Task: estimate the r2SCAN+rVV10 result for tetragonal magnesium boron nitride (Mg3BN3) [No. 123].
Answer: E_f -1.03 eV atom⁻¹

Q: What does HSE06+D3 give for K2LiScH6 [Fm-3m]?
A: The E_f is -0.42 eV atom⁻¹.

Q: What does DFT (r2SCAN) give for cubic LiNiCuSi [No. 216]?
A: The E_f is -0.33 eV atom⁻¹.

Task: estimate the r2SCAN+rVV10 result for KVBr6 [R-3].
Answer: E_f -1.04 eV atom⁻¹